{"compound": "baddeleyite-type HfO2", "system": "interstitial P", "method": "DD-RSH-CAM", "remark": "a lower state may be missing; an unsure finite-size correction; this method missed its lab check", "transition level above valence band (+5/+3) [eV]": 2.49, "transition level below conduction band (+5/+3) [eV]": 4.29}
{"compound": "Ni on Pt's site in free-standing monolayer 1T-PtS2", "method": "r2SCAN+rVV10", "remark": "such values missed their lab check", "transition level above valence band (-1/-2) [eV]": 2.80, "transition level below conduction band (-1/-2) [eV]": -0.74, "transition level relative to the vacuum level (-1/-2) [eV]": -3.88}
{"compound": "zinc-blende Si0.5Ge0.5", "system": "Si-site vacancy, an ordered alloy, net spin 2 μB at charge -2 and 1 μB at charge -3", "method": "r2SCAN", "remark": "the spin is unsure; one charge would lose its carrier to a band; this method missed its lab check", "transition level above valence band (-2/-3) [eV]": 0.89, "transition level below conduction band (-2/-3) [eV]": -0.12}
{"compound": "alpha-quartz SiO2", "system": "Si self-interstitial, net spin 0 μB at charge +2 and 1 μB at charge +1, in a metastable form at charge +2", "method": "HISS", "remark": "this method missed its lab check", "transition level above valence band (+2/+1) [eV]": 4.43, "transition level below conduction band (+2/+1) [eV]": 4.54}
{"compound": "anatase TiO2", "space_group": "I41/amd", "system": "Fe on Ti's site, in its lowest form at each charge", "method": "r2SCAN", "remark": "not checked against measurements", "transition level above valence band (0/-1) [eV]": 1.02, "pressure coefficient of the transition level's height above the valence band (0/-1) [meV/GPa]": 18, "pressure coefficient of the transition level's depth below the conduction band (0/-1) [meV/GPa]": -21}
{"compound": "c-Si", "system": "substitutional Pd, net spin 1 μB at charge +1 and 0 μB at charge 0", "method": "r2SCAN", "remark": "the spin is unsure; this method missed its lab check", "transition level above valence band (+1/0) [eV]": 0.20, "transition level below conduction band (+1/0) [eV]": 0.58, "expt.": "Si (Fd-3m): defect level above the valence band 0.33 eV (for Pd, donor, +/0), defect level above the valence band 0.33 eV (for Pd, donor, substitutional)"}
{"compound": "alpha-Si3N4", "space_group": "P31c", "system": "interstitial Zn", "method": "HSE06", "remark": "a lower state may be missing; the host's gap may be too narrow; this method missed its lab check", "transition level above valence band (+2/+1) [eV]": 2.74, "transition level below conduction band (+2/+1) [eV]": 3.39, "transition level above valence band (+1/0) [eV]": 3.44, "transition level below conduction band (+1/0) [eV]": 2.69}
{"compound": "3C-SiC", "space_group": "F-43m", "system": "Sc on C's site", "method": "DD-RSH-CAM", "remark": "less sure for a partly filled d or f shell; this method missed its lab check", "transition level above valence band (+3/+2) [eV]": 0.82, "transition level below conduction band (+3/+2) [eV]": 1.62, "transition level above valence band (+2/+1) [eV]": 1.17, "transition level below conduction band (+2/+1) [eV]": 1.27}